## zinc-blende InP [F-43m], Ge on P's site, charge 0, spin 1/2, about C1 symmetry, nucleus: P with 4 In at 2.55 to 2.58 Å, 4.13 Å from the atom with the most spin
HSE results
remark: sensitive to the k-mesh; the isotropic part lacks core polarization
principal ³¹P hyperfine value (smallest in size): 3.89 MHz
principal ³¹P hyperfine value (middle in size): 4.31 MHz
principal ³¹P hyperfine value (largest in size): 51.1 MHz

## gallium phosphide (GaP), silicon atom occupying a gallium lattice site complexed with a tellurium atom occupying a phosphorus lattice site, charge +1, spin 1/2, about C3v symmetry, nucleus: P with 4 Ga at 2.36 to 2.37 Å, 5.88 Å from the atom with the most spin, mean of 6 alike
HSE results
remark: this charge is never the stable one; rough, as it's sensitive to the k-mesh; the isotropic part lacks core polarization
principal ³¹P hyperfine value (smallest in size): 14.9 MHz
principal ³¹P hyperfine value (middle in size): 15.4 MHz
principal ³¹P hyperfine value (largest in size): 18.1 MHz